Computed values

NiAuSn₂ (Pmmn), (100)-oriented surface, 3.8 Å thick layer by DFT-LDA (remark: doubtful: it includes the strain energy of another functional's geometry) → surface energy 0.9 J/m2